When interstitial-type H defect near the boundary of non-crystalline Al<sub>2</sub>O<sub>3</sub> on non-crystalline InGaZnO<sub>4</sub> (5.2 Å deep in the amorphous Al<sub>2</sub>O<sub>3</sub> measured from interface #2, number of bonds: 1 to O for charge +1 e, 1 to Al for charge -1 e) is calculated with HISS (remark: one site in one model; a metastable level in HSE06; the same calculation in HSE06 missed its lab check), the (0/-1) charge transition level above the a-InGaZnO<sub>4</sub> VBM is 2.46 eV.
When V_O + N near the interface of a-SiO<sub>2</sub> on a-InGaZnO<sub>4</sub> (within non-crystalline InGaZnO<sub>4</sub>, 1.2 Å from interface no. 2) is calculated with HISS (remark: one site in one model; the glass itself may hold the carrier; includes a wider rearrangement of the stack; the same calculation in HSE06 missed its lab check), the (+3/+2) charge transition level above the a-InGaZnO<sub>4</sub> VBM is 0.32 eV.